{"formula": "TaNb₂VN₄", "sg": "P6̄m2", "xc": "optB86b-vdW", "density of states within about 0.4 eV of the Fermi level [states/eV per atom]": 0.180}
{"formula": "Ir4SbAs3S4", "sg": "R3", "xc": "PBE0", "remark": "doubtful: it includes the strain energy of another functional's geometry", "energy of mixing from IrSbS and IrAsS in the P213 structure [meV/atom]": 27.51}
{"formula": "ScRuFe₂C", "sg": "P4/mmm", "case": "neutral Fe monovacancy (VFe), simulation box of 30 atoms", "xc": "HSEsol", "density of states within about 0.4 eV of the Fermi level [states/eV per atom]": 0.407, "spin polarisation near the Fermi level [%]": -27.43, "net spin moment of the cell [μB]": 24.4, "largest spin moment on one atom [μB]": 2.800}
{"formula": "NbMoCN", "sg": "P6̄m2", "xc": "DFT (r2SCAN)", "density of states within about 0.4 eV of the Fermi level [states/eV per atom]": 0.352}
{"formula": "GaAlSb2", "sg": "P-4m2", "case": "neutral Sb vacancy (next to 4 Ga), 48-atom cell, from the pure elements", "xc": "SevenNet-l3i5 (machine-learned potential)", "remark": "doubtful", "defect formation energy [eV]": 1.90}
{"formula": "barium hexafluorozirconate (BaZrF₆)", "sg": "Cmme", "case": "(110) surface, film 15.8 angstroms in thickness", "xc": "HSE03", "ionization potential [eV]": 9.69}
{"formula": "(001)-oriented AgInSn₃ surface", "sg": "C2/m", "case": "film 5.8 angstroms in thickness", "xc": "DFT (LDA)", "calculated band gap [eV]": 0.00}
{"formula": "Mg3Cd3STe5", "sg": "P3m1", "case": "neutral Cd interstitial, 48-atom cell, from the pure elements", "xc": "DFT-PBEsol", "defect formation energy [eV]": 1.48}